DFT results

## Mo (Im3̄m, #229), S interstitial (Sᵢ), most stable site, S next to 6 Mo, S taken from H2S with release of H2
r2SCAN results
remark: not checked against measurements
solution energy E_sol excluding zero-point energy: 4.17 eV
dissolution energy including zero-point vibrational energy: 4.11 eV